First-principles data

## HfNiSi (space group F-43m)
PET-OMat-S (machine-learned potential) results
bulk modulus K: 160 GPa